{"compound": "tetragonal MgHg₂CdTe₄", "space_group": "I4̄2m", "method": "derived from HSE06, and from the study of doping limits (r2SCAN+rVV10, against HSE06's band edges)", "span between the two doping limits [eV]": 1.15}
{"compound": "tetragonal Cd₄TeSe₃", "space_group": "I4̄2m", "method": "derived from HSE06, and from the study of doping limits (r2SCAN+rVV10, against HSE06's band edges)", "span between the two doping limits [eV]": 2.29}
{"compound": "rhombohedral Mg₂InTaO₆", "space_group": "R3", "method": "derived from HSE06, and from the study of doping limits (r2SCAN, against HSE06's band edges)", "span between the two doping limits [eV]": 1.67}
{"compound": "tetragonal Ga₄SnSb₂S", "space_group": "I4̄2m", "method": "derived from HSE06, and from the study of doping limits (r2SCAN+rVV10, against HSE06's band edges)", "span between the two doping limits [eV]": 0.04}
{"compound": "rhombohedral Zn₂InSbO₆", "space_group": "R3", "method": "derived from HSE06, and from the study of doping limits (r2SCAN, against HSE06's band edges)", "span between the two doping limits [eV]": 1.42}
{"compound": "monazite terbium orthophosphate", "method": "derived from HSE06, and from the study of doping limits (r2SCAN, against HSE06's band edges)", "span between the two doping limits [eV]": 4.47}
{"compound": "tetragonal MgHg₄Te₅", "space_group": "I4̄m2", "method": "derived from HSE06, and from the study of doping limits (r2SCAN+rVV10, against HSE06's band edges)", "span between the two doping limits [eV]": 1.03}
{"compound": "monoclinic CdSnSbP", "space_group": "Cc", "method": "derived from HSE06, and from the study of doping limits (r2SCAN, against HSE06's band edges)", "span between the two doping limits [eV]": 1.04}
{"compound": "Ba2NbN3", "space_group": "C2/c", "method": "derived from HSE06, and from the study of doping limits (r2SCAN, against HSE06's band edges)", "span between the two doping limits [eV]": 2.60}
{"compound": "tetragonal Ga₄SnSb₂Se", "space_group": "I4̄2m", "method": "derived from HSE06, and from the study of doping limits (r2SCAN+rVV10, against HSE06's band edges)", "span between the two doping limits [eV]": 0.05}
{"compound": "monoclinic In₂SnSe₄", "space_group": "C2/m", "method": "derived from HSE06, and from the study of doping limits (r2SCAN+rVV10, against HSE06's band edges)", "span between the two doping limits [eV]": 0.21}
{"compound": "CuZn2InSe4", "space_group": "I-42m", "method": "derived from HSE06, and from the study of doping limits (r2SCAN+rVV10, against HSE06's band edges)", "span between the two doping limits [eV]": 0.94}
{"compound": "KDyZnSe3", "space_group": "Cmcm", "method": "derived from HSE06, and from the study of doping limits (r2SCAN+rVV10, against HSE06's band edges)", "span between the two doping limits [eV]": 2.38}
{"compound": "olivine-type Mg₂GeSe₄", "method": "derived from HSE06, and from the study of doping limits (r2SCAN+rVV10, against HSE06's band edges)", "span between the two doping limits [eV]": 1.94}
{"compound": "orthorhombic InAl₂N₃", "space_group": "Cmc2₁", "method": "derived from HSE06+D3, and from the study of doping limits (r2SCAN, against HSE06's band edges)", "span between the two doping limits [eV]": 3.96}
{"compound": "monoclinic Ca₃Al₂P₄", "space_group": "C2/c", "method": "derived from HSE06, and from the study of doping limits (r2SCAN, against HSE06's band edges)", "span between the two doping limits [eV]": 2.34}
{"compound": "LiCuIn2Te4", "space_group": "I-4", "method": "derived from HSE06, and from the study of doping limits (r2SCAN+rVV10, against HSE06's band edges)", "span between the two doping limits [eV]": 0.97}
{"compound": "tetragonal Ag₂InGaSe₄", "space_group": "I4̄", "method": "derived from HSE06+D3, and from the study of doping limits (r2SCAN, against HSE06's band edges)", "span between the two doping limits [eV]": 1.32}
{"compound": "magnesium scandium sulfide thiospinel", "method": "derived from HSE06, and from the study of doping limits (r2SCAN+rVV10, against HSE06's band edges)", "span between the two doping limits [eV]": 2.35}
{"compound": "monoclinic Sc₂Ti₂O₇", "space_group": "C2/m", "method": "derived from HSE06, and from the study of doping limits (r2SCAN, against HSE06's band edges)", "span between the two doping limits [eV]": 2.98}
{"compound": "rhombohedral CdAlSbTe", "space_group": "R3m", "method": "derived from HSE06, and from the study of doping limits (r2SCAN, against HSE06's band edges)", "span between the two doping limits [eV]": 1.15}
{"compound": "chalcopyrite copper aluminum telluride", "method": "derived from HSE06, and from the study of doping limits (r2SCAN, against HSE06's band edges)", "span between the two doping limits [eV]": 1.23}
{"compound": "tetragonal HgZnSn₂As₄", "space_group": "I4̄", "method": "derived from HSE06, and from the study of doping limits (r2SCAN+rVV10, against HSE06's band edges)", "span between the two doping limits [eV]": 0.64}
{"compound": "monoclinic Zn₂Si₂SbAs₃", "space_group": "C2", "method": "derived from HSE06, and from the study of doping limits (r2SCAN+rVV10, against HSE06's band edges)", "span between the two doping limits [eV]": 1.23}